Computed values

compound  symmetry  case  method  shortest Zr-Zr distance (among the unstrained crystal's neighbours, at the highest stress) [Å]  longest Zr-Zr distance (among the unstrained crystal's neighbours, at the highest stress) [Å]
Zr  No. 194  pure shear stress on the (10-10) plane in the [-12-10] direction  r2SCAN  3.16  3.40